Relaxed structures from a DFT study of the recoil ejection of AlCl3 from the surface of a rearranged form of amorphous Al2O3 with OH, then modified (added HCl: 5.4 per nm²)

They can include metastable forms, forms that only their symmetry keeps from distorting, and reference structures, such as a clean host or a free molecule. Many lattices were held, and may come from another functional. Learned potentials proposed many of the starting structures, and made any amorphous part.

A slab (36 Al, 6 Cl, 20 H and 61 O atoms), relaxed in r2SCAN with the first 52 atoms held:
123
Lattice="10.3634 0 0 -0.0736 10.699 0 0 0 27.2" pbc="T T F"
H 0.559 4.656 2
H 9.607 0.713 2.198
H 5.632 10.403 2.731
O 0.467 5.129 2.829
O 9.748 10.666 2.761
H 9.216 6.821 3.071
O 5.081 10.394 3.52
H 5.85 3.325 3.611
H 1.074 0.032 3.696
O 8.667 6.339 3.703
O 9.895 2.857 3.856
O 7.309 9.059 3.923
O 7.394 1.112 4.008
O 5.21 2.731 4.013
O 2.407 3.369 4.13
Al 9.449 4.684 4.081
Al 1.776 5.05 4.104
O 2.843 6.349 4.106
Al 8.641 10.293 4.097
O 1.708 0.529 4.281
Al 1.059 2.227 4.485
Al 5.694 1.061 4.626
O 7.882 4.029 4.639
O 9.609 8.793 4.656
Al 5.698 9.097 4.78
Al 8.473 2.212 4.85
Al 8.071 7.672 4.858
O 3.776 9.044 5.201
Al 3.864 3.176 5.336
O 0.419 4.942 5.326
O 9.387 0.712 5.424
Al 3.141 7.388 5.432
O 4.031 1.361 5.509
O 6.329 7.542 5.528
Al 2.936 10.63 5.5
O 5.972 10.427 5.972
Al 6.879 4.149 6.114
O 0.801 2.328 6.245
O 5.134 4.168 6.174
Al 10.305 8.272 6.16
O 1.593 7.613 6.329
O 9.011 7.104 6.36
O 7.605 2.534 6.503
O 2.728 4.054 6.619
Al 0.226 0.58 6.739
O 4.096 6.629 6.674
Al 0.954 4.024 6.782
O 1.936 10.629 6.955
O 7.274 5.504 7.122
Al 5.875 6.843 7.183
O 9.971 9.604 7.252
Al 4.009 4.947 7.604
Al 6.017 10.081 7.669
Al 8.942 5.977 7.8
O 10.022 4.504 7.905
Al 7.986 1.808 8.083
Al 1.749 7.233 8.053
O 6.235 8.378 8.176
O 7.602 0.045 8.307
O 9.771 1.305 8.251
O 2.501 5.705 8.523
O 0.083 7.077 8.543
Al 2.773 10.366 8.493
H 4.97 3.004 8.592
O 5.203 5.864 8.614
O 4.57 10.559 8.625
O 4.122 3.456 8.754
Al 9.154 10.026 8.773
O 2.471 8.622 8.895
H 1.979 4.997 8.953
O 6.953 2.595 9.196
O 2.292 1.086 9.313
O 1.389 3.329 9.419
O 8.689 5.646 9.725
O 8.662 8.56 9.681
Al 0.559 1.663 9.759
Al 10.185 4.316 9.754
Al 6.929 8.465 9.832
Al 3.033 2.661 9.987
O 10.22 10.647 10.12
Al 5.092 6.006 10.314
Al 9.869 7.094 10.273
Al 4.776 0.126 10.468
O 9.641 2.758 10.566
O 4.656 1.88 10.704
Al 6.172 2.911 10.684
O 0.686 5.586 10.713
O 6.417 7.099 10.734
Al 2.725 8.364 10.651
O 6.234 9.91 10.714
H 0.128 10.038 10.821
O 3.493 6.747 10.903
O 6.042 4.655 11.012
O 0.97 8.196 11.138
O 3.391 9.875 11.067
O 3.107 4.051 11.333
Al 7.559 5.783 11.399
O 1.779 1.647 11.571
Al 2.215 5.59 11.554
H 2.242 0.801 11.747
H 6.563 9.824 11.661
O 8.945 6.985 11.842
O 7.086 2.293 12.12
H 3.667 3.826 12.108
H 0.85 7.98 12.082
Al 8.896 2.701 12.183
O 8.51 4.473 12.291
H 8.665 7.781 12.346
H 1.473 2.09 12.41
O 9.318 0.923 12.733
H 8.674 0.149 12.809
H 9.17 4.95 12.817
O 6.777 6.202 13.193
Cl 7.634 9.269 13.27
Cl 1.998 6.319 13.549
H 6.623 7.127 13.453
Cl 4.854 0.433 13.601
H 9.767 0.987 13.593
Cl 0.32 3.162 13.634
H 6.137 5.594 13.611
Al 6.179 2.099 13.652
Cl 4.849 3.812 13.952
Cl 7.601 2.105 15.219
